Calculated properties

| Crystal | Space group | Case | Theory | Remark | Result |
|---|---|---|---|---|---|
| Hf6Co4Cu5Au | Amm2 | -2.4% uniaxial strain along [001] | r2SCAN | - | N(E) within ~0.4 eV of EF 0.704 states/eV per atom; elastic strain energy 4.038 meV per atom; stress along the uniaxial loading direction (positive for tension) -3.266 GPa |
| Y6Au4AlGa | Pmmm | - | r2SCAN+D3(BJ)-ATM | - | N(E) within ~0.4 eV of EF 0.521 states/eV per atom; energy relative to the I4/mmm ordering -3.603 meV per atom |
| Pd3Ni3GeSi5 | P4mm | -2.4% uniaxial strain along [110] | PBEsol | - | N(E) within ~0.4 eV of EF 0.300 states/eV per atom; elastic strain energy 6.069 meV per atom; stress along the uniaxial loading direction (positive for tension) -6.118 GPa |
| CsUTiTe5 | Pmma | +0.8% biaxial strain in the (001) plane | HSE06 | - | N(E) within ~0.4 eV of EF 0.293 states/eV per atom; near-EF spin polarization 18.84 %; largest atomic spin magnetic moment 2.087 μ_B |
| C20H16Br4FeS8Se8 | P-1 | -1% uniaxial strain along [010] | rVV10 | - | N(E) within ~0.4 eV of EF 0.124 states/eV per atom; near-EF spin polarization -42.20 %; largest atomic spin magnetic moment 3.595 μ_B |
| Mg4BC | P3m1 | - | r2SCAN+D3(BJ) | - | N(E) within ~0.4 eV of EF 0.274 states/eV per atom |
| Fe4PdPtB4 | P4/m | spins alternating (001) planes | PBEsol+SOC | - | N(E) within ~0.4 eV of EF 0.881 states/eV per atom; largest atomic spin magnetic moment 1.853 μ_B; maximum on-site orbital magnetic moment (absolute value) 0.014 μ_B; E − EFM (reference started ferromagnetic) 55.13 meV per Fe atom |
| In6PBi2Sb3 | Cm | - | HSE06 | - | N(E) within ~0.4 eV of EF 0.053 states/eV per atom |
| Sc6Sb4SeS | C2 | - | PBEsol | - | N(E) within ~0.4 eV of EF 0.405 states/eV per atom |
| Zr3Ta4C7 | R3m | -1.5% biaxial strain in the (0001) plane | r2SCAN | - | N(E) within ~0.4 eV of EF 0.256 states/eV per atom; elastic strain energy 10.42 meV per atom; mean in-plane stress (negative in compression) -9.518 GPa |
| WHfO4 | P4/nbm | - | r2SCAN | doubtful: a missing or small moment may come from starting with too little spin, or none | N(E) within ~0.4 eV of EF 0.596 states/eV per atom |
| Sc3IrCuNiAl3 | P-62m | - | r2SCAN | - | N(E) within ~0.4 eV of EF 0.764 states/eV per atom |
| C4N5S3 | P-1 | at 3 GPa | LDA | - | N(E) within ~0.4 eV of EF 0.136 states/eV per atom |
| NbV7B8 | C2 | +3% biaxial strain in the (001) plane | PBEsol | - | N(E) within ~0.4 eV of EF 0.385 states/eV per atom; elastic strain energy 34.41 meV per atom; mean in-plane stress (negative in compression) 18.65 GPa |
| TaWB | P4/mbm | - | LDA | - | N(E) within ~0.4 eV of EF 0.412 states/eV per atom |
| Pt6Mn5Fe | C2/m | - | PBEsol | not the ground state | N(E) within ~0.4 eV of EF 1.024 states/eV per atom; near-EF spin polarization 0.51 %; largest atomic spin magnetic moment 3.581 μ_B |
| LaWO4 | C2/c | - | PBEsol | - | N(E) within ~0.4 eV of EF 0.440 states/eV per atom |
| SrAuIn | Pnma | +0.75% biaxial strain in the (001) plane | PBEsol | - | N(E) within ~0.4 eV of EF 0.505 states/eV per atom; elastic strain energy 0.507 meV per atom; mean in-plane stress (negative in compression) 0.416 GPa |
| W2MnPtNi2 | P4mm | -1.6% biaxial strain in the (100) plane | PBEsol | - | N(E) within ~0.4 eV of EF 0.909 states/eV per atom; largest atomic spin magnetic moment 2.544 μ_B; elastic strain energy 10.33 meV per atom; mean in-plane stress (negative in compression) -7.902 GPa |
| hafnium diarsenide | Pnma | - | OFR2 | - | N(E) within ~0.4 eV of EF 0.140 states/eV per atom |
| HfMoSn2S8 | C2/m | +0.8% biaxial strain in the (001) plane | PBEsol | - | N(E) within ~0.4 eV of EF 0.455 states/eV per atom; elastic strain energy 0.674 meV per atom; mean in-plane stress (negative in compression) 0.674 GPa |
| Ce2PdIn8 | P4/mmm | - | r2SCAN | - | N(E) within ~0.4 eV of EF 0.638 states/eV per atom; near-EF spin polarization 35.00 %; largest atomic spin magnetic moment 0.897 μ_B |
| C6H10Te6 | C2 | at 6 GPa | OFR2 | - | N(E) within ~0.4 eV of EF 0.161 states/eV per atom |
| ReWCr10 | P-1 | - | PBEsol | - | N(E) within ~0.4 eV of EF 0.873 states/eV per atom |